Crystal	Symmetry	System	Theory	Remark	Result
planar-constrained hexagonal h-GaN with 16.7% of the cations replaced by Zn and 16.7% by Zr	-	fully relaxed, single Ga32Zn8Zr8N48 SQS	HSE06 on r2SCAN+rVV10 geometries	this method missed its lab check	calculated bandgap energy (counting any defect levels) 2.3 eV
O diffusion along the (10-11)[1-210] symmetric tilt grain boundary in hcp Ru	-	-	r²SCAN	this method missed its lab check	energy of substitutional O relative to the lowest-energy O configuration there 0.40 eV; energy of O in the interstitial position above its ground-state configuration there 0.00 eV
the aqueous cleavage of the Ga-O bond of Ga(OH)2(H2O)-OGa(OH)2(H2O) (a cluster model of Ga2O3) by H3PO4	-	3 further explicit waters, etchant at 1 mol/L, a path on which the metal first binds the new group	PBE0-D3(BJ)/SMD//B3LYP-D4	this method missed its lab check; the metal has fewer neighbors than in many solids, so may react far more easily than its film; the metal may hold too few waters; ωB97M-V's barriers on metals are below measured ones; forms with a further bridge, which can be much lower, were left out	effective activation Gibbs energy at 25 °C (maximum rise above the lowest preceding minimum, reactants included) 27.9 kJ mol⁻¹; log10 of the Eyring rate constant per bond (s⁻¹) at 25 °C and 1 M etchant 7.9
wurtzite-structure GaN	-	(0001) thin film under +3% biaxial strain	r2SCAN+rVV10	-	Q_Bader(Ga), mean 1.66 e; Q_Bader(N), mean -1.66 e
Mo(110) surface reaction step MoO2F2(s) + BH2(s) → MoO2F(s) + BH2F(s), with (s) denoting an adsorbed surface species	-	-	harmonic transition-state theory on rev-vdW-DF2	this method missed its lab check on barriers; the saddle is only one stage's, and another may be higher; DFT didn't follow the whole path	200 °C forward rate constant per site at unit coverages, log10(k/s⁻¹) 4.2; 300 °C forward rate constant per site at unit coverages, log10(k/s⁻¹) 5.6; 400 °C forward rate constant per site at unit coverages, log10(k/s⁻¹) 6.6; log10 kb (s⁻¹ per site, unit coverages) at 300 °C 5.8
benzaldehyde adsorbed on Si(100)-(2×1), with one OH and one H on each dimer, and every OH on the same side of the row	-	coverage 0.85 × 10¹⁴ cm⁻², molecular state	ωB97M-V//r2SCAN+rVV10	not checked against measurements; at best metastable, as a reacted form is lower in r2SCAN+rVV10	adsorption energy, negative when adsorption is favourable -0.87 eV
orthorhombic HfO2(100) on amorphous Al2O3	-	Hf atom (bonded to 7 O at 2.04 to 2.26 Å; 6.4 Å into the orthorhombic HfO2 from the interface) in a stack	PBEsol ΔSCF on HSE06 geometries	atoms' shifts narrowly missed their lab check; one small model of the interface; the frozen core made Hf's shifts 21% too large in test molecules	Hf 4f CLS (ref. mean BE inside o-HfO2) -0.09 eV; initial-state part of the Hf 4f shift (relative to the mean line inside the orthorhombic HfO2) -0.09 eV; final-state (screening) part of the Hf 4f shift (relative to the mean line inside the orthorhombic HfO2) 0.00 eV
transition state for the gas-phase protolysis reaction SiH(CH3)3 + HCOOH → SiH(CH3)2(OCHO) + CH4	-	reaction path with spin multiplicity 1	ωB97X-D3(BJ)	-	imaginary frequency magnitude 1196 cm-1; sum of Hirshfeld charges on the atoms of the first reactant 0.09 e
gas-phase reaction GaMe3 + H2S → GaMe2(SH) + CH4	-	-	CCSD(T)//PBE0-D3(BJ)	not checked against measurements	reaction enthalpy at 298 K -114.3 kJ mol⁻¹
amorphous InGaZnO4 with a low mass density of 5.53 g cm⁻³	-	Zn atom (neighbours O at 1.86, 1.90, 2.17 and 2.21 Å; nearest metal Zn at 2.75 Å; 2.64 Å from the defect) at an O vacancy holding one H (charge 0; as H on metal; the missing O was bonded to 1 In, 2 Ga and 1 Zn; nearest metals Ga at 1.8 Å, In at 2.5 Å, Ga at 2.6 Å, Zn at 2.6 Å and Zn at 3.3 Å)	LAK on r2SCAN geometries	a learned potential made the glass; it may ionize in a larger cell; this form is never the stable one in HSE06	integrated s spin density within the atom's PAW sphere 0.001 electrons; on-site p spin magnetisation within the PAW radius 0.015 electrons; d contribution to the atomic spin moment inside the PAW sphere 0.028 electrons
(Mg, Ti)-codoped w-Al0.67Sc0.33N with Mg on 8.33% and Ti on 8.33% of cation sites	-	fully relaxed, single Al24Sc16Ti4Mg4N48 SQS	GGA-PBEsol	-	longitudinal acoustic velocity along c (open circuit) 7.60 km/s
free-standing h-BN monolayer with one six-membered ring removed, plus one Na adatom	-	at the site where it adsorbs	r2SCAN+rVV10	-	Bader charge on the Na atom 0.87 e; Hirshfeld atomic spin moment, Na 0.10 μ_B; net spin moment 1 μ_B; shortest Na-B distance 2.61 Å; shortest Na-N distance 2.65 Å
Mg in place of Ga paired with O in place of N at the 180° domain wall on (10-10) in wurtzite GaN	-	the zigzag inversion boundary IDB*, charge 0, defect at (0.333, 0.667, 0) and (-0.333, 0.333, 0) of the non-polar parent's cell, one defect per 99 Å² of wall, wall moving held flat	r2SCAN+rVV10	not checked against measurements	ΔE_barrier for the DW to pass the defect, overall, easier direction 3.741 eV; highest overall energy barrier for domain-wall motion past the defect in the harder direction 3.747 eV; pristine-wall migration barrier for the same area of wall 3.439 eV
m-zirconium(IV) oxide	-	Cl_i center	r²SCAN	-	nearest-neighbour Cl–O distance, charge state 0 2.18 Å
gaseous AlCl2(Me-amd)	-	name: dichloro(N,N'-dimethylacetamidinato)aluminium	ωB97M-V without VV10//ωB97X-D3(BJ)	not checked against measurements	mean static electronic polarisability 16.9 Å^3
the reaction AlH(CH3)2* + TiF4* → AlH(CH3)2F* + TiF3* on Al-terminated Al3Ti(110)	-	-	RPBE//rev-vdW-DF2	this method puts whole depositions too far uphill	ΔE of reaction with adsorbates at infinite separation 0.22 eV
AuAl intermetallic	No. 11	vacancy-mediated Au self-diffusion jump, jump between equivalent 2e Au sites (nearest neighbor Al at 2.59 Å), distance 2.93 Å, vector (-0.38, -0.5, -0.01) in fractional coordinates, β = 92°	RPBE + a wind-force scattering model	the same calculation in r2SCAN missed its lab check	wind effective valence times resistivity, K, with the current parallel to the atomic jump (negative sign for a wind force along the electron flow) -201 micro-ohm cm
splitting of a free MgCl(NH2) molecule into neutral Mg(NH2) and Cl fragments	-	-	PBE0-D3(BJ)//ωB97X-D3(BJ)	not checked against measurements	bond dissociation energy at 0 K 4.72 eV
OH-terminated a-MoO3 (4.1 OH/nm²) as a model for molybdenum native oxide	-	reaction C3H9OSi* + H* → C3H10OSi at a full inhibitor layer of (dimethylamino)trimethylsilane (bound by SiMe3(NMe2) + H* → SiC3H9* + C2H7N; 2.7 per nm²), 1.46 nm² surface unit cell	transition-state theory on optB88-vdW//r2SCAN+rVV10	r2SCAN+rVV10 missed its lab check on layers' densities and losses; an approximate top, which may be no true saddle; one patch of a glass that a learned potential made; with estimated vibrations	forward Arrhenius activation energy at 250 °C 1.05 eV; log10 of the forward rate constant in s⁻¹ at 250 °C 3.3; log10 kr (reverse reaction, kr in s⁻¹) at 250 °C 7.5
gas-phase reaction Zr(NMe2)3(OMe) → ZrH(NMe2)3 + HCHO	-	-	PBE0-D3(BJ)	-	imaginary frequency of the transition state (absolute value) 62 cm-1; C-H distance of the breaking bond at the TS 2.223 Å; Zr-O distance of the breaking bond at the TS 3.281 Å; interatomic distance between zirconium and hydrogen in the transition state, for the bond that forms 1.924 Å
one Sc atom on defect-free freestanding single-layer 1H-WSe2	-	adsorbed state, 81-atom supercell of the sheet	r2SCAN+rVV10	-	top filled electronic level, measured from the vacuum level on the side where the atom sits -3.72 eV; bottom empty electronic level, measured from the vacuum level on the side where the atom sits -3.42 eV
CdS	P63mc	I2 stacking fault on (0001), under 3% tensile strain along the plane's normal, counting the work against that constant stress, repeated every 49 Å	r²SCAN	not checked against measurements	calculated bandgap narrowing 0.015 eV; valence band maximum relative to that of the perfect crystal 0.004 eV; ΔEc relative to the perfect crystal (positive = higher in energy) -0.012 eV
fluorinated α-Al2O3(0001), with 15.3 F per nm²	-	ligand transfer F* + CCl4 → Cl* + CFCl3, which hands Cl to a top Al atom (originally bonded to 3 O and 3 F), 1.37 nm² cell	rev-vdW-DF2//r2SCAN+rVV10	not checked against measurements; a surface atom is also pulled from its site	reaction energy from the separated reactants to the adsorbed products, before desorption 2.05 eV
gaseous Ti(nPr)4	-	-	PBE0-D3(BJ)	-	Ti-C bond length (central atom to ligand) 2.070 Å; IAO atomic charge at the Ti center 1.39 e; atoms-in-molecules (AIM) charge of the central Ti atom 1.92 e
B-substituted wurtzite GaN (16.7% cation-site substitution)	-	-1% biaxially strained (0001) film, disorder represented by a single Ga40B8N48 SQS, concerted polarization flip through the flat-layered hexagonal structure	DFT-LDA	-	half of the polarisation reversal 2P_s along the c-axis 148.9 μC/cm2
reaction 2 RuCl4(g) + 7 [Al(CH3)2Cl]2(g) → Ru2Al3(s) + 11 Al(CH3)Cl2(g) + 17 CH3(g)	-	-	ωB97M(2) with measured sublimation enthalpies and rev-vdW-DF2's formation energy of the solid	the same calculation in ωB97M-V missed its lab check	reaction enthalpy ΔH at T = 298 K 22.75 eV
Cu substituting for one Si atom at a depth of 1.9 Å in Si-terminated PtSi(011)	-	axis convention b < a < c	rev-vdW-DF2	-	height of the copper atom over the uppermost atoms of the pristine surface -2.00 Å; shift of Cu from its lattice site 0.16 Å; d_min(Cu–Si) 2.45 Å; d_min(Cu–Pt) 2.54 Å; Cu Bader charge 0.17 e; greatest distance moved by a host atom 0.46 Å
H loss from adsorbed SiH3N(CH3)2 to give SiH2N(CH3)2* and H* on the Ni/Si termination of NiSi(111) after preadsorption of 1.7 CH2CHCH2/nm²	-	1.16 nm² surface supercell	harmonic transition-state theory on RPBE//rev-vdW-DF2	an adsorbed state may be short-lived; may be too fast, as any rise to the separated fragments isn't counted; the reactant is unbound in this method, so this means little	log10 of the forward rate constant in s⁻¹ at 200 °C 12.9; log10 of the forward rate constant in s⁻¹ at 300 °C 13.0; log10 of the forward rate constant in s⁻¹ at 400 °C 13.1
Si3Ge (P-4m2) with a substitutional Al concentration of 7.5×10²⁰/cm³ (2.08% of Si lattice sites)	-	ordered alloy, periodic array of neutral dopants, site beside 2 Si and 2 Ge, at the undoped r2SCAN lattice, site symmetry mm2, no spin-orbit coupling	HSE06 on r2SCAN geometries	this method missed its lab check; another form is close in energy, and other methods may prefer it	calculated change in the gap between the host-like VBM and CBM on doping -0.091 eV
the aqueous cleavage of the Al-O bond of [Al(OH)3-OSi(OH)3]⁻ (a cluster model of a silicate of Al) by HF2⁻	-	3 further explicit waters, etchant at 1 mol/L, a path on which the metal first binds the new group	LC-ωPBE-D3(BJ)/SMD//B3LYP-D4	this method missed its lab check; continuum solvation is poor at so high a charge; includes the metal's uptake of water; the metal may hold too few waters; forms with a further bridge, which can be much lower, were left out	G(reactant complex) − G(separated reactants) at 25 °C 7.6 kJ mol⁻¹; free energy of the Al–F bond-forming transition state TS1 relative to the isolated reactants at 25 °C 39.0 kJ mol⁻¹; Gibbs free energy of the first intermediate (bond intact, new non-water ligand on the metal) relative to the separated reactants at 25 °C -19.2 kJ mol⁻¹; Gibbs free energy of TS2 (Al–F bond formation) relative to the separated reactants at 25 °C 4.1 kJ mol⁻¹; G(INT2) − G(separated reactants) at 25 °C (bond intact, new non-aqua ligand on the metal) -12.1 kJ mol⁻¹; free energy of the third transition state (Al-O bond breaking) with respect to the isolated reactants at 25 °C 26.2 kJ mol⁻¹
amorphous In-Ga-Zn oxide (In:Ga:Zn = 1:2:1)	-	O atom (bonded to 1 In and 3 Zn; 3.37 Å from the defect) at an O vacancy (charge 0; the missing O was bonded to 1 In, 1 Ga and 1 Zn; nearest metals Ga at 1.6 Å, Zn at 1.8 Å, In at 2.0 Å, Zn at 3.4 Å and Ga at 3.5 Å)	LAK on r2SCAN geometries	such values missed their lab check; a learned potential made the glass	NQCC C_Q for ¹⁷O -1.46 MHz
gas-phase dissociative electron attachment e⁻ + Si(NH2)(NMe2) → Si(NMe2)⁻ + NH2	-	-	B2GP-PLYP-D3(BJ)//ωB97X-D3(BJ)	not checked against measurements; a ground state's spin is unsure	0 K thermochemical limit for the reaction 4.07 eV